With r²SCAN + Landauer transport, we obtain for the (43-74) twin interface in hcp Ru (remark: this method missed its lab check; a lower structure may exist) an areal resistance of 0.560 fΩ m², a mean electron reflectivity of 47.0 % and a Landauer conductance divided by cross-sectional area of 0.8391 ×10¹⁵ S/m².
Calculations on Si-site Cu (Cu_Si) in alpha-quartz silicon dioxide (spin magnetic moments of 3 and 2 μB in charge states 0 and -1, respectively) with DD-r²SCAN (remark: the carrier changes its orbital on the way; a real capture probably passes through an excited state; such barriers missed their lab check, and real ones can be far lower) yield a Marcus barrier for hole capture in charge state -1 of 0.50 eV.
Calculations on the reaction HfCpCl3 → C5H4Cl3Hf* + H* (by C-H scission; HfCpCl3 = trichloro(cyclopentadienyl)hafnium) on clean tungsten (110) surface (1.13 nm² supercell, gas pressure 10 Pa) with transition-state theory on r²SCAN+rVV10 (remark: this method missed its lab check on sticking probabilities; a lower path may exist; with estimated vibrations) yield a log10 of the rate constant of the reverse reaction in s⁻¹ at 250 °C of 1.5 and a log10 of the reactive sticking coefficient at 250 °C of 0.0.
Calculations on MoCl5 adsorbed on a full inhibitor layer of ethanol (bound by EtOH + OH* → C2H5O* + H2O; 5.9 per nm²), less one molecule per cell, on amorphous HfO2 with 6.7 OH per nm² (1.19 nm² cell) with transition-state theory on optB88-vdW//r²SCAN+rVV10 (remark: not checked against measurements; its electronic state is in doubt; one patch of a glass that a learned potential made; the adsorbed precursor has a lower state, perhaps behind a barrier; with estimated vibrations) yield an Arrhenius activation energy Ea,des for desorption of the intact molecule, T = 400 °C of 0.77 eV, a decadic logarithm of the molecular desorption rate constant in s⁻¹ at 250 °C of 9.1, a decadic logarithm of the molecular desorption rate constant in s⁻¹ at 400 °C of 10.8 and a decadic logarithm of the molecular desorption rate constant in s⁻¹ at 550 °C of 11.8.